Computed values

At the DD-PBE0 level, amorphous InGaZnO₄ with an O vacancy (sample-averaged) (remark: a learned potential made the glass; not checked against measurements) shows a defect level +2/0 below EC (positive = below the CBM), with each charge state at its minimum-energy site of 0.19 eV.